{"formula": "reaction Ru(acac)2(CO)2(g) + 18 N2O(g) → Ru(s) + 12 CO2(g) + 7 H2(g) + 18 N2(g)", "case": "acac: acetylacetonate", "xc": "ωB97M-V with measured sublimation enthalpies", "remark": "this method missed its lab check", "change in enthalpy on reaction, ΔH, at 298 K [eV]": -53.44}
{"formula": "the reaction Mo(C6H6)(CO)3(g) + O3(g) → Mo(s) + C6H6(g) + 3 CO2(g)", "xc": "ωB97M-V with measured sublimation enthalpies", "remark": "this method missed its lab check", "change in enthalpy on reaction, ΔH, at 298 K [eV]": -10.31}